DFT results

GaSe (0001) [P63/mmc] grown on CdZnTe2 (112) [zincblende (110)] by r2SCAN+rVV10 with HSE06 band edges → valence offset (film less substrate) -0.00563 eV, conduction offset (film less substrate) 0.259 eV
W5Si3 (101)/BiTaO4 (010) by r2SCAN+rVV10 (remark: this method failed a lab check: work of separation) → work of separation 1.85 J/m²